With r2SCAN, we obtain for orthorhombic NbMoC (space group Fdd2, no. 43) a bulk modulus of 273 GPa.

Calculations on MgCuSn (space group F-43m) with r2SCAN yield a bulk modulus of 73 GPa.

With r2SCAN+rVV10, we obtain for Y4Se5S (space group C2/m) a bulk modulus of 46 GPa.

Calculations on Li2Ag4In3 (space group C2/m) with r2SCAN yield a bulk modulus of 64 GPa.

Calculations on monoclinic Ti4NbO8 (space group Cm, no. 8) with r2SCAN+U+rVV10 yield a bulk modulus of 105 GPa.

With r2SCAN, we obtain for orthorhombic CaCuIn3 (space group Pnma, no. 62) a bulk modulus of 57 GPa.

Calculations on tetragonal LiCuAl2Te4 (space group I-4, no. 82) with r2SCAN yield a bulk modulus of 42 GPa.

With r2SCAN, we obtain for Sr4BiV6WO22 (space group P1) a bulk modulus of 78 GPa.

With r2SCAN, we obtain for cubic TmNi4In (space group F-43m, no. 216) a bulk modulus of 155 GPa.

With r2SCAN+D4, we obtain for orthorhombic Tm2Te5 (space group Cmcm, no. 63) a bulk modulus of 49 GPa.

With r2SCAN+U, we obtain for tetragonal Ba3MnO5 (space group I4/mcm, no. 140) a bulk modulus of 79 GPa.

Calculations on monoclinic AsSe2 (space group C2, no. 5) with r2SCAN yield a bulk modulus of 13 GPa.

With r2SCAN, we obtain for orthorhombic PrNi (space group Cmcm, no. 63) a bulk modulus of 62 GPa.

With r2SCAN, we obtain for tetragonal Ti4FeZn (space group P4/mmm, no. 123) a bulk modulus of 138 GPa.

Calculations on tetragonal Ta5As4 (space group I4/m, no. 87) with r2SCAN yield a bulk modulus of 137 GPa.

With r2SCAN+rVV10, we obtain for monoclinic PdSiSe3 (space group C2/m, no. 12) a bulk modulus of 26 GPa.

Calculations on tetragonal Dy5Zn3 (space group I4/mcm, no. 140) with r2SCAN yield a bulk modulus of 57 GPa.

Calculations on Nb2ReB2 (space group P4/mbm) with r2SCAN yield a bulk modulus of 301 GPa.

Calculations on TiCoNi2 (space group P4/mmm) with r2SCAN yield a bulk modulus of 207 GPa.

With r2SCAN, we obtain for orthorhombic SrNb2O4 (space group Pbcm, no. 57) a bulk modulus of 160 GPa.

Calculations on monoclinic Cu2HgSiSe3S (space group Cm, no. 8) with r2SCAN yield a bulk modulus of 69 GPa.

Calculations on cubic Sn15IrTe16 (space group Im-3m, no. 229) with r2SCAN+rVV10 yield a bulk modulus of 47 GPa.

Calculations on Ti3Zn3O (space group Fd-3m) with r2SCAN yield a bulk modulus of 148 GPa.

Calculations on cubic La3Sn (space group Pm-3m, no. 221) with r2SCAN yield a bulk modulus of 41 GPa.